According to DFT-r2SCAN, UPdGe in Pnma has a bulk modulus B of 102 GPa.